As on Ga's site in CaGaSiN3 [Cc] was studied in r²SCAN, against HSE06's band edges, where its position of the defect's donor level below E_CBM equals 2.27 eV, its acceptor CTL w.r.t. VBM equals 3.69 eV and its ionization energy of the deepest defect level, measured from the nearer band edge equals 2.27 eV.
Sn(Sb) in monoclinic CsSbSe2 [#14] was studied in r²SCAN, against HSE06's band edges, where its position of the defect's donor level below E_CBM equals 1.16 eV, its acceptor CTL w.r.t. VBM equals 0.90 eV and its ionization energy of the deepest defect level, measured from the nearer band edge equals 0.90 eV.